Computed values

Crystal & Space group & System & Functional & Remark & Static k value & experiment \\
\hline
ScGaAlN$_3$ & P3m1, trigonal & applied [0001]–[11$\bar{2}$0] shear of +1.8% & PBEsol & - & 39.1 & - \\
ordered Sc$_{0.5}$Ga$_{0.25}$Al$_{0.25}$N & I$\bar{4}$, tetragonal & +3% axial strain in the [110] direction & r2SCAN & - & 11.4 & - \\
B$_2$PAs & P3m1, trigonal & (0001) biaxial strain, ε = +1.2% & PBEsol & - & 9.6 & - \\
cubic zirconium(IV) oxide & - & - & PBEsol & - & 40.3 & static permittivity 29.3 (cubic) \\
rock-salt NaCl & Fm-3m & +2.25% biaxial strain in the (110) plane & PBEsol & - & 6.6 & unstrained NaCl (halite, Fm-3m): static permittivity 5.9 (at 1 MHz) \\
Al$_2$CuAgO$_4$ & P$\bar{6}$m2, hexagonal & - & PBEsol & - & 10.1 & - \\
yttrium heptatantalate & P$\bar{6}$c2, hexagonal & - & PBEsol & - & 38.6 & - \\
PbTi$_4$O$_9$ & C2, monoclinic & - & PBEsol & - & 29.5 & - \\
CaCd$_2$SSe$_2$ & Imm2, orthorhombic & - & PBEsol & - & 9.0 & - \\
MgAl$_2$GeN$_4$ & I$\bar{4}$2m, tetragonal & - & PBEsol & - & 8.7 & - \\
YMgAsO & P4/nmm, tetragonal & - & PBEsol & doubtful & 27.7 & - \\
ThSeF$_2$ & Pmmn, orthorhombic & - & PBEsol & - & 20.2 & - \\